baddeleyite-type HfO2, Si_Hf-Zr_Hf pair, charge +1, spin 1/2, about C1 symmetry, nucleus: Hf with 7 O at 2.05 to 2.23 Å, 2.18 Å from the atom with the most spin
functional: DFT-HSE06
remark: the isotropic part lacks core polarization
Hf-177 isotropic HFCC: -8.71 MHz
¹⁷⁷Hf anisotropic hyperfine parameter b (A∥ = a + 2b): 0.27 MHz

HfZrO4 [Pc], C on O's site next to Ti on Hf's site, polar orthorhombic phase, Hf and Zr in alternate (001) planes, charge +1, spin 1/2, on the O site with 2 Hf and 1 Zr at a mean 2.11 Å, about C1 symmetry, nucleus: Hf with 6 O at 2.10 to 2.29 Å and 1 C at 2.29 Å, 2.29 Å from the atom with the most spin
functional: r²SCAN on HSE06 geometries
remark: hardly checked against measurements for such a metal; this charge is never the stable one; the isotropic part lacks core polarization
Hf-177 isotropic HFCC: 52.3 MHz
¹⁷⁷Hf anisotropic hyperfine parameter b (A∥ = a + 2b): 8.05 MHz

HfSiO4 [#141], Al_Si-Al_Si pair, charge -1, spin 1/2, about Cs symmetry, nucleus: Hf with 8 O at 2.07 to 2.32 Å, 2.19 Å from the atom with the most spin
functional: r²SCAN on HSE06 geometries
remark: this charge is never the stable one; the isotropic part lacks core polarization
Hf-177 isotropic HFCC: -14.2 MHz
¹⁷⁷Hf anisotropic hyperfine parameter b (A∥ = a + 2b): -0.60 MHz